Within r²SCAN, In4ZnCa5 (P4/mmm) is found to have an intraband plasma frequency of 5.73 eV, a root-mean-square Fermi velocity of 8.56 ×10⁵ m/s, a resistivity–mean free path product (ρλ) of 13.3 ×10⁻¹⁶ Ω m², a minimum unscreened plasma frequency of 5.23 eV, a highest plasma frequency ωp in any direction of 5.97 eV and a ρλ along the most favorable axis of 12.6 ×10⁻¹⁶ Ω m².
Within r²SCAN + SOC, C21H14ClNO (P-1) is found to have a valence-band spin splitting of 0.00 meV, a spin-splitting parameter α of the valence band of 0.00 eV Å, a spin-splitting energy ΔE (CB) of 0.00 meV and a spin-splitting coefficient α for conduction electrons of 0.00 eV Å.
GaInAu3Sb (P2_1/m) was studied in r²SCAN, where its Vzz(In) equals 4.20 ×10²¹ V/m², its (Vxx − Vyy)/Vzz at the In site equals 0.30, its absolute value of the nuclear quadrupole coupling constant of indium equals 78.4 MHz, its maximum indium nuclear quadrupole resonance (NQR) frequency equals 13.0 MHz, its Vzz(Ga) equals -3.64 ×10²¹ V/m² and its (Vxx − Vyy)/Vzz at the Ga site equals 0.33.
Sn5Cu6Y3 (Immm) was studied in r²SCAN, where its imaginary part of the interband dielectric function at 0.5 eV equals 33, its imaginary part of the interband dielectric function at 0.75 eV equals 31, its imaginary part of the interband dielectric function at 1 eV equals 39, its imaginary part of the interband dielectric function at 1.25 eV equals 36, its imaginary part of the interband dielectric function at 1.5 eV equals 26 and its imaginary part of the interband dielectric function at 2 eV equals 21.